{"compound": "Hf2NbO6", "space_group": "P-3m1, no. 164", "method": "PBEsol", "near-Fermi-level density of states (DOS, window half-width ≈ 0.2 eV) [states/eV per atom]": 0.682}
{"compound": "PbHgSSe", "space_group": "Pmm2, no. 25", "system": "P = 6 GPa", "method": "LDA", "near-Fermi-level density of states (DOS, window half-width ≈ 0.2 eV) [states/eV per atom]": 0.214, "Fermi velocity averaged over the Fermi surface [10⁵ m/s]": 8.058}